| Compound | System | Functional | Remark | Result |
|---|---|---|---|---|
| amorphous SiO2 with 4.1 OH per nm² | reaction Ru(C6H6)(chd) → Ru(C6H6)* + chd (Ru(C6H6)(chd) = (benzene)(1,3-cyclohexadiene)ruthenium) at a full inhibitor layer of acetic acid (bound by AcOH + OH* → C2H3O2* + H2O; 3.4 per nm²), less one molecule per cell,, 1.45 nm² cell | r²SCAN+rVV10 | not checked against measurements; from a constrained structure, not a true saddle; one patch of a glass that a learned potential made; the constraint may raise the top; the slab has a lower form; the true top may be higher | energy of the transition state with respect to the separated reactants 2.42 eV; surface reaction barrier starting from the adsorbed state 3.17 eV; shift of the transition-state energy by the inhibitor, inhibited less uninhibited surface, each at its best site 1.82 eV |
| amorphous Al2O3 with 7.2 OH/nm² | reaction Mo(CO)6 → Mo(CO)5* + CO at a full inhibitor layer of butylamine (bound by BuNH2 + OH* → C4H10N* + H2O; 3.6 per nm²), simulation cell cross-section 1.11 nm² | rev-vdW-DF2//r²SCAN+rVV10 | not checked against measurements; an unconfirmed saddle; one patch of a glass that a learned potential made; the slab has a lower form | energy of the transition state with respect to the separated reactants 1.03 eV; surface reaction barrier starting from the adsorbed state 1.33 eV |
| bare W(110) | reaction Mo(CO)6 → Mo(CO)6* (between the inhibitors) at a full inhibitor layer of (dimethylamino)trimethylsilane (bound by SiMe3(NMe2) → SiC5H14N* + ½ H2; 2.0 per nm²), 1.48 nm² cell | optB88-vdW//r²SCAN+rVV10 | not checked against measurements; the inhibitors move aside, over an unknown barrier; the top may be a constrained point on the way into the layer | energy of the transition state with respect to the separated reactants -0.34 eV |
| NH2/NH-terminated amorphous Si3N4 (4.3 NH2/nm², 4.3 NH/nm²) | reaction Ru(tmm)(CO)3 → Ru(tmm)(CO)2* + CO (Ru(tmm)(CO)3 = tricarbonyl(trimethylenemethane)ruthenium) at a full inhibitor layer of 2,2,6,6-tetramethyl-3,5-heptanedione (enol) (bound by Hthd + NH2* → C11H19O2* + NH3; 1.7 per nm²), less one molecule per cell,, simulation cell cross-section 1.16 nm² | ωB97M-V//r²SCAN+rVV10 | not checked against measurements; its edge-sharing tetrahedra may be unusually reactive; one patch of a glass that a learned potential made; the reference layer relaxed to a lower form; the slab has a lower form | energy of the transition state with respect to the separated reactants 0.82 eV; surface reaction barrier starting from the adsorbed state 1.71 eV; shift of the transition-state energy by the inhibitor, inhibited less uninhibited surface, each at its best site -0.03 eV; energy change of reaction from isolated reactants to adsorbed products 0.13 eV; reaction energy including product desorption, relative to the separated reactants 0.42 eV |
| clean Ru(0001) | reaction Ti(NMe2)4 → Ti(NMe2)3* + NMe2* (Ti(NMe2)4 = tetrakis(dimethylamido)titanium) at a full inhibitor layer of acetic acid (bound by AcOH → C2H3O2* + ½ H2; 7.6 per nm²), simulation cell cross-section 1.57 nm² | r²SCAN+rVV10 | not checked against measurements; from a constrained structure, not a true saddle; the inhibitors move aside, over an unknown barrier | energy of the transition state with respect to the separated reactants 5.84 eV; surface reaction barrier starting from the adsorbed state 6.40 eV; shift of the transition-state energy by the inhibitor, inhibited less uninhibited surface, each at its best site 8.83 eV |
| porous organosilica glass (SiCOH) with Me/Si = 2/3 (simulation cell: Si27C18O45H54) | reaction Si-CH3 + H2 → Si-H + CH4 of one molecule with one Si-CH3 bond, lowest value found among bonds of this type | r²SCAN+rVV10 | barely checked against measurements; the glass is a bond-switching model; probably about 0.2 eV too low, to judge by coupled cluster on molecules | transition state energy ETS (referenced to the free gas and pristine glass) 2.90 eV |
| amorphous HfO2 with 6.7 OH/nm² | reaction O-H* + Hf(NEtMe)4 → O-Hf(NEtMe)3* + HNEtMe (Hf(NEtMe)4 = tetrakis(ethylmethylamido)hafnium) at a full inhibitor layer of butylphosphonic acid (bound by BuPO3H2 + OH* → PC4H10O3* + H2O; 3.3 per nm²), simulation cell cross-section 1.19 nm² | rev-vdW-DF2//r²SCAN+rVV10 | not checked against measurements; a structure isn't fully relaxed; from a constrained structure, not a true saddle; one patch of a glass that a learned potential made; other bonds change too | energy of the transition state with respect to the separated reactants 3.95 eV; surface reaction barrier starting from the adsorbed state 4.67 eV; shift of the transition-state energy by the inhibitor, inhibited less uninhibited surface, each at its best site 5.70 eV |
| Si(111) whose top-layer Si atoms each carry one H | etch step (*Si)3SiBr + Br(g) → (*Si)2SiBr2 + *Si• (Br• breaking the Si-Si back bond), 1.15 nm^2 surface supercell | HSE06-D3(BJ)//r²SCAN+rVV10 | this method missed its lab check on barriers; a barrierless path may exist; its electronic state is in doubt; semilocal DFT tends to lower or remove radicals' barriers; the etchant has already bound at the start; the saddle may be that of another motion; without the halogen atom's spin-orbit coupling | ETS − E_separated reactants -0.24 eV |
| amorphous TiO2 with 4.1 OH per nm² | reaction O-H* + MoCl5 → O-MoCl4* + HCl, 1.46 nm² cell | optB88-vdW//r²SCAN+rVV10 | r2SCAN+rVV10 missed its lab check on barriers; one patch of a glass that a learned potential made | energy of the transition state with respect to the separated reactants -0.90 eV |
| bare Cu(111) | reaction MoCl5 → MoCl4* + Cl* at a full inhibitor layer of 3-hexyne (bound by hexyne → C6H9* + ½ H2; 2.7 per nm²), 1.48 nm² cell | r²SCAN+rVV10 | not checked against measurements; from a constrained structure, not a true saddle; the inhibitors move aside, over an unknown barrier | energy of the transition state with respect to the separated reactants -2.14 eV; shift of the transition-state energy by the inhibitor, inhibited less uninhibited surface, each at its best site 1.43 eV |
| bare TiN(100) slab | reaction [C5H7O2]* + TiCl4 → Cl* + [C5H7O2]TiCl3* at a full inhibitor layer of acetylacetone (enol) (bound by Hacac → C5H7O2* + ½ H2; 3.4 per nm²), simulation cell cross-section 1.78 nm² | rev-vdW-DF2//r²SCAN+rVV10 | not checked against measurements; from a constrained structure, not a true saddle; the top may be a constrained point on the way into the layer | energy of the transition state with respect to the separated reactants 1.15 eV |
| hydroxylated m-ZrO2(-111) slab carrying 4.5 bridging OH per nm² | reaction [C4H8O]H* + Ru(EtCp)2 → [C4H8O]Ru(EtCp)* + EtCpH (Ru(EtCp)2 = bis(ethylcyclopentadienyl)ruthenium) at a full inhibitor layer of butanal (bound by butanal + H* → C4H9O*; 3.0 per nm²), simulation cell cross-section 1.33 nm² | rev-vdW-DF2//r²SCAN+rVV10 | not checked against measurements; from a constrained structure, not a true saddle | energy of the transition state with respect to the separated reactants 1.44 eV; surface reaction barrier starting from the adsorbed state 1.98 eV |
| amorphous Ta2O5 | reaction Ta-O + H2 → Ta-H + H-O of one molecule with one Ta-O bond, at one 1.98 Å bond picked for a low transition state and for a low product, with the attacked Ta bonded to 5 O, and the leaving O to 2 Ta at an angle of 105° to the bond | PBE0-D3(BJ) on r²SCAN+rVV10 geometries | barely checked against measurements; a learned potential made the glass; other bonds change too; probably about 0.2 eV too low, to judge by coupled cluster on molecules; the search is unsure in glasses with a metal; reducing the cations instead may be far more favourable; the attacked bond doesn't fully break | transition state energy ETS (referenced to the free gas and pristine glass) 0.65 eV; Ea (from the molecule's lowest state next to the bond) 0.76 eV |
| clean Mo(110) | reaction [C6H17N2Si]* + Mo(cht)(CO)3 → [C6H17N2Si]Mo(cht)(CO)2* + CO (Mo(cht)(CO)3 = tricarbonyl(cycloheptatriene)molybdenum) at a full inhibitor layer of bis(dimethylamino)dimethylsilane (bound by SiMe2(NMe2)2 → SiC6H17N2* + ½ H2; 2.0 per nm²), simulation cell cross-section 1.54 nm² | optB88-vdW//r²SCAN+rVV10 | not checked against measurements; an unconfirmed saddle | energy of the transition state with respect to the separated reactants 0.95 eV; surface reaction barrier starting from the adsorbed state 1.79 eV |